When vacancy-mediated Sb diffusion in OsAl (Pm-3m) (Al-site species + V_Al pair, chemical-potential range cut off by elemental precipitation or spontaneous vacancies, stability against other compounds not imposed) is calculated with DFT (r2SCAN) (remark: this method missed its lab check; an upper bound; diffusion in real samples may be far faster), the activation energy for diffusion including vacancy formation in the osmium-rich limit is 5.97 eV and the activation energy for diffusion including vacancy formation in the aluminum-rich limit is 6.85 eV.
We ran optB86b-vdW on r2SCAN geometries on vacancy-mediated Hf diffusion in palladium silicide (P-62m) (Pd-site species + V_Pd pair, chemical-potential range cut off by elemental precipitation or spontaneous vacancies, stability against other compounds not imposed) (remark: the same calculation in r2SCAN missed its lab check; the whole cell distorts, so it may depend on the cell's size; diffusion in real samples may be far faster) and found that its activation energy for diffusion including vacancy formation in the palladium-rich limit is 2.93 eV and its activation energy for diffusion including vacancy formation in the silicon-rich limit is 1.92 eV.
When vacancy-mediated Ir diffusion in molybdenum mononitride (Pnma) (on the Mo site, paired with a V_Mo, axes b < c < a, rich limits from the pure elements or spontaneous vacancy formation, competing phases ignored) is calculated with PBEsol on r2SCAN geometries (remark: the same calculation in r2SCAN missed its lab check; the perfect host can distort, which makes this less sure; diffusion in real samples may be far faster), the activation energy for diffusion including vacancy formation in the molybdenum-rich limit is 3.73 eV and the activation energy for diffusion including vacancy formation in the nitrogen-rich limit is 2.66 eV.
When vacancy-mediated W diffusion in Ti2AlC (P63/mmc) (starting from W_Al + V_Al, lowest-energy pair with W moved to the Ti site) is calculated with PBEsol on r2SCAN geometries (remark: the same calculation in r2SCAN missed its lab check; diffusion in real samples may be far faster), the diffusion activation energy at the equilibrium vacancy concentration, bulk Al reference is 3.77 eV.
We ran RPBE on r2SCAN geometries on vacancy-mediated Rh diffusion in dimolybdenum carbide (Pbcn) (on the Mo site, paired with a V_Mo, axes a < c < b, rich limits from the pure elements or spontaneous vacancy formation, competing phases ignored) (remark: the same calculation in r2SCAN missed its lab check; diffusion in real samples may be far faster) and found that its activation energy for diffusion including vacancy formation in the molybdenum-rich limit is 4.78 eV and its activation energy for diffusion including vacancy formation in the carbon-rich limit is 4.51 eV.
When Zr migration by the vacancy mechanism in Nb4N3 (I4/mmm) (on Nb's site, paired with a vacancy of Nb, rich limits set by the pure elements or spontaneous vacancies, ignoring other compounds) is calculated with optB86b-vdW on r2SCAN geometries (remark: the same calculation in r2SCAN missed its lab check; diffusion in real samples may be far faster), the activation energy for diffusion including vacancy formation in the niobium-rich limit is 5.85 eV and the activation energy for diffusion including vacancy formation in the nitrogen-rich limit is 3.84 eV.
When vacancy-mediated Co diffusion in zirconium carbide (Fm-3m) (C-site species + V_C pair, chemical-potential range cut off by elemental precipitation or spontaneous vacancies, stability against other compounds not imposed) is calculated with optB86b-vdW on r2SCAN geometries (remark: the same calculation in r2SCAN missed its lab check; diffusion in real samples may be far faster), the activation energy for diffusion including vacancy formation in the zirconium-rich limit is 1.72 eV and the activation energy for diffusion including vacancy formation in the carbon-rich limit is 2.91 eV.
We ran PBEsol on r2SCAN geometries on vacancy-mediated Sc diffusion in tungsten (Im-3m) (substituting for W, as a complex with a vacant W site) (remark: the same calculation in r2SCAN missed its lab check on differences between solutes) and found that its Q with thermal equilibrium vacancies is 5.15 eV and its Q at fixed vacancy concentration is 1.73 eV.